defect complex of an oxygen vacancy and an added hydrogen atom near the a-SiO₂/a-InGaZnO₄ heterointerface (model 2), 2.1 Å into the amorphous InGaZnO4 from interface 2 by HISS (remark: one site in one model; not checked against measurements) => binding energy (positive if bound) relative to a free H atom (charge +1 before and after) 3.57 eV
clean Ru(0001) vs. SiOCH modelled as methylated a-SiO₂ with 2.8 Si-CH₃/nm² and 1.4 OH/nm², initial uptake of tricarbonyl(trimethylenemethane)ruthenium after the inhibitor benzenethiol (100 Pa; a layer with a one-molecule gap in each cell wherever it stays), precursor at 10 Pa by transition-state theory on optB88-vdW//r2SCAN+rVV10 (no better than guessing on published processes) (remark: r2SCAN+rVV10 missed its lab check on sticking probabilities; first steps on ideal surfaces, not a film's selectivity; one patch of a glass that a learned potential made; the slab may have a lower form; this approach missed its lab check on selectivity; uptake on Ru(0001) may be too high; uptake on SiOCH may be too low) => log10 of the uptake rate on Ru(0001) over that on SiOCH (150 °C) 8.2